DFT results

* InN (P63mc), threading mixed (a+c) dislocation, Burgers vector 1/3⟨11-23⟩, line along [0001], glide plane (1-100), core structure: 5/7 ring, dipole array with cores 21 Å apart: r2SCAN meta-GGA (remark: not checked against measurements; the cell has little or no gap, so it may not be converged) core energy (core radius b) 1.702 eV/Å, line energy (core and elastic parts) 2.679 eV/Å